Al2In4N3P3 (space group Cm), neutral V_In defect (next to 3 N and 1 P), relative to the pure elements, supercell of 36 atoms / r2SCAN+SOC (remark: doubtful: it includes the strain energy of another functional's geometry) / ΔE_f 3.12 eV
CaIr2B2 (space group Fddd), (010) surface, 4.6 Å film / r2SCAN+SOC (remark: doubtful) / average DOS within approximately ±0.2 eV of the Fermi level 0.372 states/eV per atom
PdRuZr2 (space group P4/mmm) / GGA-PBEsol / softest optical mode frequency at q = 0 (negative if unstable) 105.8 cm⁻¹
BiSrBaAt (11-20) surface (space group R3m), d_slab = 7.5 Å / rMS-RPBEl / computed E_g (direct) 0.762 eV
AlRbS2 (110) surface (space group Ama2), d_slab = 10.5 Å / r2SCAN+SOC (remark: doubtful: it includes the strain energy of another functional's geometry) / E_surf 0.57 J/m^2
Cu2LaP2 (space group I4/mmm) / DFT-LDA / computed band-gap energy 0.00 eV
GaNbHf2 (space group P4/mmm) / HSE / average DOS within approximately ±0.2 eV of the Fermi level 0.795 states/eV per atom / Fermi-surface average of v_F 4.458 10⁵ m/s
Zn4AgAu2 (0001) surface (space group R-3m), d_slab = 13.8 Å / HSE12s / computed band-gap energy 0.00 eV
GaFe4Sc (space group F-43m), neutral V_Sc defect, simulation box of 24 atoms / BEEF-vdW / average DOS within approximately ±0.4 eV of the Fermi level 0.939 states/eV per atom / spin polarization near the Fermi level -31.56 % / net μ_spin per cell 31.27 μB / maximum atom-resolved spin moment 2.108 μB
A15 Mo3Pt (space group Pm-3n), As substituting for Pt, 6.25% As / r²SCAN / a-axis length 4.982 Å / ⟨d_NN⟩ (dopant site, 12-fold coordination) 2.762 Å / volumetric strain based on volume per atom -0.154 %
ZnZr2N (11-20) surface (space group R-3m), d_slab = 4.9 Å / vdW-DF-cx (remark: doubtful: it includes the strain energy of another functional's geometry) / E_surf 2.26 J/m^2
PtLi3NaO4 (space group Cm) / MACE-MPA-0 (machine-learned potential) / bulk modulus K 52 GPa
Au3SrBa (space group Amm2) / r²SCAN / average DOS within approximately ±0.4 eV of the Fermi level 0.424 states/eV per atom / mixing energy relative to Ba2Au3 and Sr2Au3 in the Cmcm structure 7.768 meV/atom
berndtite (SnS2) (space group P-3m1), Cr_Sn defect, 1 out of 9 / PBEsol+SOC (remark: doubtful: the moment doesn't fit the electron count, so bands are partly filled on this k-mesh) / net μ_spin per cell 2.114 μB / maximum atom-resolved spin moment 2.589 μB / magnitude of the largest atomic orbital magnetic moment 0.019 μB
Ag2Sc2C (10-11) surface (space group R-3m), d_slab = 11.2 Å / HSE / average DOS within approximately ±0.2 eV of the Fermi level 0.367 states/eV per atom
SnYLa2 (space group P4/mmm) / DFT-LDA (remark: doubtful: it includes the strain energy of another functional's geometry) / formation energy from the elements -0.48 eV per atom